* amorphous InGaZnO4 (cooled at 270 K/ps), O atom (bonded to 3 In and 1 Zn; 3.78 Å from the defect) at interstitial H (charge +1; as a hydroxyl; nearest metals Zn at 2.6 Å, Zn at 2.6 Å, Zn at 2.7 Å, In at 2.9 Å and Ga at 3.1 Å): LAK on r2SCAN geometries (remark: such values missed their lab check; a learned potential made the glass) ¹⁷O NMR quadrupolar coupling parameter C_Q -1.61 MHz